[HSE06] Li4Np3Se8 (R-3m): calculated Eg^dir = 1.95 eV